First-principles data

monoclinic Ba3As2S8 (P2_1/c, monoclinic)
functional: r2SCAN+rVV10
average Bader volume per Ba atom: 26.8 Å^3
average Bader volume per As atom: 13.8 Å^3
average Bader volume per S atom: 29.9 Å^3